DFT results

| formula | space group | system | functional | result |
|---|---|---|---|---|
| Rb3TlCu2Nb2O2Te6 | P21 | Sb on Te's site | r2SCAN, against HSE06's band edges | acceptor charge transition level referenced to the VBM 1.15 eV; depth of the defect's deepest level from the nearer band edge 0.94 eV |
| InTeI | P2_1/c | point defect Zn_{In} | r2SCAN+rVV10, against HSE06's band edges | acceptor charge transition level referenced to the VBM 0.75 eV; depth of the defect's deepest level from the nearer band edge 0.75 eV |
| RbZn2GaSe3S | C2/c | point defect As_{Se} | r2SCAN, against HSE06's band edges | acceptor charge transition level referenced to the VBM 1.19 eV; depth of the defect's deepest level from the nearer band edge 1.19 eV; classical capture barrier 0.61 eV |
| Zn2Al2Se5 | P2_1 | point defect As_{Se} | r2SCAN, against HSE06's band edges | acceptor charge transition level referenced to the VBM 0.51 eV; depth of the defect's deepest level from the nearer band edge 0.51 eV; photon energy ħω_max at the maximum of the defect emission band 2.01 eV; classical capture barrier 2.52 eV |